Computed values

Calculations on trigonal HgCd3STe3 (P3m1, #156) with Stillinger-Weber (force field) yield an elastic constant C44 of 19.20 GPa, a Poisson's ratio (Hill average) of 0.302, a longitudinal speed of sound in a polycrystal of 3.450 km/s, a transverse speed of sound in a polycrystal of 1.839 km/s and an elastic Debye temperature of 193.8 K. With SevenNet-l3i5 (machine-learned potential), we obtain for tetragonal Ni2CuIn (P4/mmm, #123) an elastic constant C44 of 68.54 GPa, a Poisson's ratio (Hill average) of 0.351, a longitudinal speed of sound in a polycrystal of 4.779 km/s, a transverse speed of sound in a polycrystal of 2.291 km/s and an elastic Debye temperature of 322.9 K. Calculations on tetragonal RbCsTe (P4/nmm, #129) with SevenNet-0 (machine-learned potential) yield an elastic constant C44 of 4.71 GPa, a Poisson's ratio (Hill average) of 0.238, a longitudinal speed of sound in a polycrystal of 1.745 km/s, a transverse speed of sound in a polycrystal of 1.023 km/s and an elastic Debye temperature of 89.38 K. Calculations on Ti2RhAl8 (P4/mmm) with SevenNet-0 (machine-learned potential) yield an elastic constant C44 of 23.42 GPa, a Poisson's ratio (Hill average) of 0.406, a longitudinal speed of sound in a polycrystal of 5.869 km/s, a transverse speed of sound in a polycrystal of 2.332 km/s and an elastic Debye temperature of 311.8 K. Calculations on ZrIrAuZn (I-4m2) with PET-OMat-S (machine-learned potential) yield an elastic constant C44 of 60.55 GPa and a Poisson's ratio (Hill average) of 0.376. Calculations on rhombohedral Pd3B2 (R-3c, #167) with PET-OMAD-S (machine-learned potential) yield an elastic constant C44 of 95.32 GPa, a Poisson's ratio (Hill average) of 0.357, a longitudinal speed of sound in a polycrystal of 5.568 km/s, a transverse speed of sound in a polycrystal of 2.623 km/s and an elastic Debye temperature of 387.9 K. With SevenNet-l3i5 (machine-learned potential), we obtain for hexagonal KLaO2 (P63/mmc, #194) an elastic constant C44 of 16.69 GPa, a Poisson's ratio (Hill average) of 0.300, a longitudinal speed of sound in a polycrystal of 4.872 km/s, a transverse speed of sound in a polycrystal of 2.605 km/s and an elastic Debye temperature of 324.5 K. With PET-OMat-S (machine-learned potential), we obtain for rhombohedral Ni3Zn3Al (R-3m, #166) an elastic constant C44 of 36.25 GPa, a Poisson's ratio (Hill average) of 0.353, a longitudinal speed of sound in a polycrystal of 5.085 km/s, a transverse speed of sound in a polycrystal of 2.421 km/s and an elastic Debye temperature of 341.7 K.